DFT-HSE06 gives orthorhombic LiNaKRbTe2 in No. 25 a calculated band gap Eg of 2.94 eV. DFT-HSE06 gives the trigonal Ni2Co3Ir (11-20) surface in No. 156 (5.1 Å film) a calculated band gap Eg of 0.00 eV. mBEEF predicts that the hexagonal NbTiSi (10-10) surface in No. 189 (5.9 Å film) has a calculated band gap Eg of 0.00 eV. HSEsol predicts that the (100) surface of PtNi8 in I4/mmm (7.5 Å film) has a calculated band gap Eg of 0.00 eV. DFT-HSE06 gives tetragonal GaCdZnLiSe4 in No. 82 a calculated band gap Eg of 2.52 eV. DFT-HSE06 predicts that the orthorhombic MoW2Nb2 (110) surface in No. 42 (6.5 Å film) has a calculated band gap Eg of 0.00 eV. SG4 predicts that orthorhombic HgCu2GeS2Te2 in No. 42 has a calculated band gap Eg of 0.00 eV. HSE12s+SOC gives monoclinic BiLuSr2O6 in No. 14 a calculated band gap Eg of 4.06 eV.